Task: estimate the DFT-PBEsol result for VLu2AsS8 in I-4m2.
Answer: E_form -1.0 eV per atom

Q: What does DFT (LDA) give for the (110) surface plane of NiFe3B2 in Fmm2 (d_slab = 5.4 Å)?
A: The calculated band-gap energy is 0.0 eV.

Task: estimate the DFT-PBE result for neutral Va(C) (site 6 of 6) in SnSi5C6 in P3m1 (36-atom supercell).
Answer: calculated HOMO-LUMO gap 0.000 eV

Q: What does rev-vdW-DF2 give for a sheet of α-GeSe in Pnma (3 layers)?
A: The average nearest-neighbour interatomic distance is 2.571 Å, the vertical height h between the lowest and highest atoms is 13.65 Å and the average interlayer distance d is 5.497 Å.

Q: What does WC give for neutral Va(O) (site 3 of 4) in WHfO4 in P21 (24-atom supercell)?
A: The calculated HOMO-LUMO gap is 0.065 eV.

Task: estimate the DFT-r2SCAN result for As(Ge) (site 4 of 5) in Ge5Si9 in R3m (1 of 15 replaced).
Answer: calculated HOMO-LUMO gap 0.000 eV

Task: estimate the DFT-PBEsol result for Pb(Al) in AlAuTe2 in R3m (1 of 7 replaced).
Answer: lattice parameter a 4.486 Å, lattice constant c 21.11 Å, avg. dopant–NN distance (4 neighbors) 3.101 Å and relative change in volume per atom 1.618 %

Task: estimate the HSE06@PBE result for the (010) surface plane of baddeleyite-type hafnium dioxide (d_slab = 7.8 Å).
Answer: ionization energy 5.0 eV

Q: What does DFT-PBEsol give for Ga(Cd) (site 3 of 6) in ordered CdS0.5Se0.5 in P3m1 (1 of 18 replaced)?
A: The lattice parameter a is 4.215 Å, the lattice constant c is 20.58 Å and the relative change in volume per atom is -0.342 %.

Q: What does DFT-PBE give for Ga substituting for Al in Ti3Ta3Al2C4 in P-3m1 (25% Ga)?
A: The lattice parameter a is 3.099 Å, the lattice constant c is 18.87 Å, the avg. dopant–NN distance (12 neighbors) is 2.974 Å and the relative change in volume per atom is -0.175 %.

Task: estimate the DFT (LDA) result for Bi(Se) in ordered ReS1.5Se0.5 in Pm (1 of 4 replaced).
Answer: density of electronic states g(E) within roughly 0.4 eV on either side of the Fermi level 0.320 states/eV per atom

Q: What does PET-OMAD-S (machine-learned potential) give for Nb(Hf) in TaHfS3Se in P3m1 (1 of 4 replaced) (remark: doubtful: it includes the strain energy of another functional's geometry)?
A: The substitution energy is 1.7 eV.